Relaxed structures from a DFT study of the aqueous equilibrium [Fe(C4H5O6)(H2O)4]⁺ ⇌ [Fe(C4H4O6)(H2O)3] + H2O + H⁺; ligand, in any protonation state: L-tartrate

They can include metastable forms and fragments. Learned potentials proposed many of the starting structures.

A dissolved species (4 C, 1 Fe, 15 H and 11 O atoms, charge +1, quintet), relaxed in B3LYP-D4 in a continuum of water:
31
pbc="F F F"
Fe -1.495 -0.35 -0.977
O 2.757 2.024 2.543
C 2.131 1.696 1.423
O 1.107 2.245 1.051
C 2.813 0.554 0.667
O 2.63 0.686 -0.719
C 2.309 -0.833 1.181
O 2.649 -1.038 2.528
C 0.798 -0.962 0.956
O 0.414 -0.839 -0.253
O 0.063 -1.13 1.95
H 3.89 0.605 0.881
H 2.813 -1.581 0.547
O -0.807 1.697 -0.833
O -2.348 -0.4 1.018
O -2.105 -2.413 -1.166
O -3.365 0.386 -1.763
O -0.793 -0.498 -3.029
H 2.263 2.724 3.013
H 1.762 0.289 -0.943
H 1.81 -1.075 3.027
H -0.077 1.853 -0.188
H -1.495 2.346 -0.618
H -1.569 -0.691 1.559
H -2.622 0.458 1.379
H -2.807 -2.715 -0.567
H -2.36 -2.732 -2.047
H -4.174 0.171 -1.27
H -3.561 0.179 -2.691
H 0.03 -0.997 -3.158
H -0.662 0.34 -3.501

A dissolved species (4 C, 1 Fe, 13 H and 10 O atoms, charge +1, quintet), relaxed in B3LYP-D4 in a continuum of water:
28
pbc="F F F"
Fe 0.407 -0.927 -1.26
O 2.061 -0.308 -0.225
C 1.972 0.225 0.934
O 2.918 0.692 1.581
C 0.562 0.285 1.565
O -0.381 -0.435 0.767
C 0.114 1.746 1.718
O 0.257 2.407 0.481
C -1.329 1.815 2.22
O -1.468 1.248 3.414
O -2.236 2.337 1.605
H 0.623 -0.164 2.564
H 0.752 2.211 2.488
O -1.573 -1.389 -1.95
O 0.649 -3.018 -0.746
O -0.019 1.126 -1.902
O 1.412 -1.327 -3.108
H -0.042 1.683 -1.087
H 1.359 -2.21 -3.508
H -1.942 -2.233 -1.641
H 0.617 -3.679 -1.457
H -2.259 -0.723 -1.779
H -0.693 -1.215 1.251
H 0.105 -3.379 -0.028
H -0.867 1.267 -2.349
H 0.08 3.355 0.581
H -2.397 1.307 3.709
H 1.318 -0.696 -3.839

A dissolved species (4 C, 1 Fe, 11 H and 9 O atoms, charge +1, quintet), relaxed in B3LYP-D4 in a continuum of water:
25
pbc="F F F"
Fe 0.537 -0.426 -1.124
O 0.49 1.621 -0.848
C 0.355 2.049 0.349
O -0.02 3.184 0.678
C 0.597 1.024 1.468
O 1.331 -0.059 0.916
C -0.76 0.563 2.056
O -1.366 1.553 2.85
C -1.744 0.039 0.998
O -1.408 -0.525 -0.037
O -3.018 0.2 1.276
H 1.159 1.499 2.285
H -0.557 -0.303 2.711
O -0.474 -0.452 -2.995
O 2.406 -0.49 -2.156
O 0.605 -2.526 -0.802
H -0.071 -0.894 -3.759
H 3.154 -0.959 -1.752
H 0.986 -3.077 -1.506
H 1.453 -0.771 1.566
H -0.23 -2.955 -0.552
H -1.325 2.407 2.38
H 2.424 -0.722 -3.099
H -1.413 -0.698 -3.008
H -3.111 0.717 2.105

A dissolved species (4 C, 1 Fe, 15 H and 11 O atoms, charge +1, quintet), relaxed in B3LYP-D4 in a continuum of water:
31
pbc="F F F"
Fe -1.487 -0.346 -0.98
O 2.817 2.002 2.531
C 2.156 1.673 1.432
O 1.109 2.206 1.102
C 2.832 0.55 0.642
O 2.619 0.704 -0.738
C 2.348 -0.849 1.144
O 2.694 -1.061 2.488
C 0.836 -0.992 0.923
O 0.447 -0.875 -0.283
O 0.109 -1.162 1.924
H 3.913 0.606 0.836
H 2.859 -1.585 0.502
O -0.813 1.666 -0.76
O -2.317 -0.483 1.019
O -2.11 -2.397 -1.227
O -3.372 0.385 -1.765
O -0.728 -0.454 -3.008
H 2.327 2.687 3.028
H 1.76 0.284 -0.954
H 1.858 -1.1 2.99
H -0.083 1.824 -0.113
H -1.488 2.339 -0.582
H -2.661 0.335 1.41
H -1.52 -0.74 1.554
H -2.712 -2.734 -0.543
H -2.518 -2.635 -2.076
H -4.051 0.646 -1.122
H -3.337 1.107 -2.413
H -0.126 -1.186 -3.219
H -1.361 -0.417 -3.742

A dissolved species with 12 outer waters (4 C, 1 Fe, 39 H and 23 O atoms, charge +1, quintet), relaxed in B3LYP-D4 in a continuum of water:
67
pbc="F F F"
Fe -0.29 -0.179 -0.334
O 2.948 2.22 3.562
C 2.686 2.119 2.287
O 1.737 2.678 1.738
C 3.65 1.206 1.531
O 3.513 1.347 0.138
C 3.463 -0.297 1.94
O 3.871 -0.557 3.255
C 2.011 -0.726 1.694
O 1.585 -0.512 0.517
O 1.352 -1.198 2.645
H 4.675 1.49 1.813
H 4.099 -0.86 1.236
O 0.038 2.044 -0.276
O -1.054 -0.082 1.795
O -0.676 -2.249 -0.716
O -2.273 0.363 -0.857
O 0.774 -0.177 -2.188
H 2.21 2.704 4.083
H 2.741 0.802 -0.13
H 3.075 -0.806 3.759
H 0.774 2.271 0.34
H -0.743 2.484 0.094
H -0.385 -0.602 2.29
H -1.008 0.824 2.19
H -1.294 -2.707 -0.097
H -1.089 -2.363 -1.607
H -2.932 -0.089 -0.287
H -2.561 0.235 -1.8
H 0.583 -0.782 -2.942
H 0.879 0.722 -2.575
O -3.328 -4.453 -1.47
H -4.295 -4.464 -1.413
H -3.023 -4.188 -0.574
O -0.243 -3.556 2.694
H 0.298 -2.739 2.64
H -0.377 -3.702 3.642
O -2.419 -3.482 1.011
H -1.716 -3.542 1.703
H -2.935 -2.669 1.213
O 0.138 -1.668 -4.389
H 0.778 -2.279 -4.784
H -0.595 -2.22 -4.035
O -2.056 -2.616 -3.071
H -2.634 -3.266 -2.605
H -2.565 -1.784 -3.182
O 1.04 3.232 4.989
H 0.241 3.011 4.46
H 1.035 4.199 5.069
O -2.93 0.007 -3.432
H -2.216 0.438 -3.974
H -3.771 0.366 -3.753
O -3.547 -0.97 1.25
H -2.721 -0.619 1.664
H -4.281 -0.667 1.805
O 0.806 2.479 -2.913
H 0.401 2.521 -2.019
H 1.742 2.741 -2.744
O -0.75 2.402 2.978
H 0.061 2.648 2.481
H -1.419 3.054 2.715
O -0.808 0.99 -4.833
H -0.252 1.551 -4.255
H -0.365 0.116 -4.832
O 3.389 3.117 -2.073
H 3.482 2.637 -1.222
H 3.477 4.054 -1.841

A dissolved species with 12 outer waters (4 C, 1 Fe, 37 H and 22 O atoms, charge +1, quintet), relaxed in B3LYP-D4 in a continuum of water:
64
pbc="F F F"
Fe 0.339 -0.679 -0.66
O 2.226 0.18 -0.398
C 2.488 0.887 0.646
O 3.584 1.404 0.888
C 1.32 1.107 1.624
O 0.267 0.215 1.32
C 0.856 2.579 1.52
O 0.751 2.948 0.166
C -0.483 2.721 2.246
O -0.376 2.595 3.546
O -1.539 2.912 1.656
H 1.686 0.929 2.645
H 1.594 3.209 2.044
O -1.714 -1.311 -0.378
O 0.902 -2.685 0.038
O -0.489 1.226 -1.472
O 0.546 -1.303 -2.704
H -0.104 1.937 -0.896
H 1.243 -1.985 -2.876
H -2.049 -1.751 -1.193
H 0.68 -3.378 -0.64
H -2.314 -0.56 -0.14
H -0.121 -0.211 2.147
H 0.341 -2.921 0.808
H -1.446 1.277 -1.323
H 0.581 3.923 0.093
H -1.296 2.577 4.002
H 0.732 -0.561 -3.341
O 0.273 -4.517 -1.869
H -0.511 -4.074 -2.252
H 1.022 -4.239 -2.438
O 0.324 5.598 0.04
H 0.623 6.006 -0.788
H -0.622 5.81 0.093
O -2.658 2.369 4.724
H -3.261 3.114 4.575
H -3.046 1.608 4.219
O 2.482 -3.194 -2.985
H 3.037 -2.903 -2.216
H 3.065 -3.207 -3.759
O -0.833 -0.929 3.393
H -0.99 -1.802 2.966
H -1.732 -0.53 3.439
O -3.111 0.822 0.58
H -2.533 1.589 0.781
H -3.876 1.188 0.111
O 3.291 1.292 -2.69
H 2.981 0.852 -1.864
H 4.125 0.85 -2.912
O 3.592 -2.303 -0.645
H 3.429 -1.34 -0.684
H 2.781 -2.614 -0.191
O -1.799 -2.715 -2.713
H -2.384 -2.719 -3.485
H -1.025 -2.152 -2.955
O -1.255 -3.059 1.73
H -1.638 -2.535 0.99
H -1.777 -3.872 1.793
O 1.209 0.724 -4.344
H 2.022 0.971 -3.833
H 1.531 0.412 -5.203
O -3.376 0.198 3.262
H -3.419 0.374 2.292
H -4.146 -0.352 3.472
